compound, space group, system, theory, remark, result
hexagonal SrRh₆Sn₃As, "P6̄m2, #187", "v_Sn (q = 0), 33-atom simulation cell", PBEsol, -, density of states within about 0.4 eV of the Fermi level 0.580 states/eV per atom
monoclinic LuInTeSe, "Cm, #8", -, PBEsol, -, hole mass (harmonic mean over directions) 0.432 m_e
Fe9AlGa2, Immm, -, PET-OMat-S (machine-learned potential), -, shear modulus (Hill average) 41.88 GPa; Young's modulus (Hill average) 111.9 GPa; highest zone-centre vibration of the computed cell 359.2 cm⁻¹; energy of mixing from Fe3Ga and Fe3Al in the Fm-3m structure -1.126 meV/atom; Poisson's ratio (Hill average) 0.337; longitudinal speed of sound in a polycrystal 4.662 km/s
Ga6NP5, P3m1, "neutral Ga vacancy (site 2 of 6), 48-atom cell, from the pure elements", PBEsol, doubtful, formation energy 3.80 eV
cubic La₂RuPd, "Fm3̄m, #225", -, r²SCAN, -, volume 23.4 Å³ per atom
(100) tetragonal SrLaGaO₄ surface, "I4mm, #107", 9.6 Å slab, r2SCAN+D3(BJ)-ATM, -, electron affinity 1.54 eV
monoclinic LaAgSeTe, "P2₁/c, #14", "Co_Ag, with 25% cobalt", PBEsol+DMFT, -, largest lasting moment of a d shell in the paramagnet 1.934 μB; largest instantaneous moment of a d shell 2.000 μB
trigonal PbCdSnS₃, "P3m1, #156", "Cd_Pb (q = 0), 24-atom simulation cell", HISS+SOC, -, theoretical widest gap near the Fermi level 0.925 eV; theoretical gap between filled and empty levels 0.925 eV
triclinic Sc₆Ge₂PS₃, "P1̄, #2", -, r²SCAN, -, lattice constant a 3.768 Å; lattice constant b 7.582 Å; lattice constant c 8.466 Å
Sc6As2S, C2/m, -, r2SCAN+rVV10, -, volume 20.2 Å³ per atom
monoclinic HfRuGe, "Cc, #9", "Sn_Ge (next to 3 Hf and 6 Ru), site fraction 1/12", PBEsol, -, substitution energy 1.16 eV
(101̄0) hexagonal NbNi₂ surface, "P6₃/mmc, #194", 4.1 Å slab, HSE06, -, density of states within about 0.2 eV of the Fermi level 0.768 states/eV per atom
orthorhombic Zr₃N₂, "Immm, #71", -, PBEsol, -, lowest optical phonon at the zone centre (negative if imaginary) 167.8 cm⁻¹
monoclinic WMoSiGe₃, "Cm, #8", -, PBEsol, -, formation energy -0.22 eV per atom
cubic Mg₃Co₄Si₄, "I4̄3m, #217", "Zn_Mg, site fraction 1/12", MS-B86bl, doubtful: it includes the strain energy of another functional's geometry, substitution energy 0.75 eV
CsLiCdTe2, I-4m2, -, HSE06, -, theoretical band gap 2.39 eV
tetragonal ZrPd₅As, "P4/mmm, #123", "Zrᵢ (q = 0), 28 atoms per supercell, pure elements as reference", optB86b-vdW, doubtful: it includes the strain energy of another functional's geometry, formation energy 1.48 eV
monoclinic NaSr₂LaS₄, "P2/m, #10", "v_Sr (q = 0) (site 2 of 2), 32 atoms per supercell, pure elements as reference", r2SCAN+D4, -, formation energy 7.93 eV
SrScP, -, "(100) film, about 10 Å thick (on the ordered crystal's own axes)", vdW-DF3-opt1, -, work function 3.32 eV
orthorhombic Ba₂Mg₄In₃Ga, "C222, #21", "Ag_In (5-fold site), site fraction 1/9", r2SCAN+D3(BJ)-ATM, -, substitution energy 0.52 eV
rhombohedral La₄Te₃S, "R3̄m, #166", -, PBEsol, -, bulk modulus 67 GPa
InBP2, P3m1, "(11-20) surface, 5.4 Å film", r²SCAN, -, electron affinity 4.70 eV
hexagonal Hf₂Ta₂AlC₃, "P6₃/mmc, #194", -, HSE06, -, formation energy -0.87 eV per atom
(010) monoclinic CsBiN surface, "C2/m, #12", 8.1 Å slab, r2SCAN+SOC, -, work function 2.32 eV
monoclinic Tl₂ReCl₂Br₄, "C2/m, #12", -, PBEsol+SOC, not the ground state, "largest spin moment on one atom 2.164 μB; largest orbital moment on one atom, in size 0.053 μB"
YSc2PtGa3Ge2, Amm2, "(010) surface, 5.9 Å film", HSE06, doubtful, work function 3.69 eV
cubic Ba₂UCoO₆, "Fm3̄m, #225", -, PBEsol, -, volume 14.1 Å³ per atom
orthorhombic Co₃NiCu₄, "Fmm2, #42", -, r²SCAN, -, volume 11.2 Å³ per atom
monoclinic BiMoN₃, "C2/c, #15", -, PET-MAD-S 1.6 (machine-learned potential), -, shear modulus (Hill average) 33.90 GPa; Young's modulus (Hill average) 78.75 GPa; highest zone-centre vibration of the computed cell 1055 cm⁻¹; Poisson's ratio (Hill average) 0.162; longitudinal speed of sound in a polycrystal 3.460 km/s; transverse speed of sound in a polycrystal 2.198 km/s
tetragonal Ca₂Cu₄ZnGe₃, "P4̄m2, #115", "Ga_Zn, site fraction 1/4", PET-OMAD-S (machine-learned potential), -, substitution energy -0.32 eV
(100) orthorhombic Sc₂S₂Se surface, "Immm, #71", 14.9 Å slab, HSE06, -, theoretical smallest direct gap 2.153 eV
Sc2MoCr, P4mm, -, LDA, -, density of states within about 0.4 eV of the Fermi level 1.063 states/eV per atom